formula; case; method; remark; C_Q(¹⁷O) [MHz]
amorphous ternary oxide containing indium and zinc in a mole ratio of 2 to 1; O atom (bonded to 3 In at 2.04 to 2.09 Å) (the lower in coupling of 2 such), defect-free, quenched sample 3; r2SCAN with semicore states; "such values missed their lab check; a learned potential made the glass"; 5.04